Computed values

TlI (Cmcm) by a calculation of masses (PBEsol's bands fitted to HSE06's, with spin-orbit coupling) -> HSE06 Fermi surface complexity factor for electrons 2.2, electron density-of-states effective mass (HSE06) 0.66 m0, HSE06 electron effective mass along the lightest direction 0.27 m0, HSE06 conduction-band effective mass in the heavy-mass direction 0.66 m0, smallest HSE06 direct gap between the first and second conduction bands near the band edge 0.57 eV, assured electron complexity factor (HSE06) 2.2
cubic antiperovskite Ca$_{3}$PN by DFT-HSE06 -> HSE06 Fermi surface complexity factor for electrons 2.2, electron density-of-states effective mass (HSE06) 0.64 m0, HSE06 electron effective mass along the lightest direction 0.38 m0, HSE06 conduction-band effective mass in the heavy-mass direction 0.38 m0, smallest HSE06 direct gap between the first and second conduction bands near the band edge 0.00 eV, assured electron complexity factor (HSE06) 2.2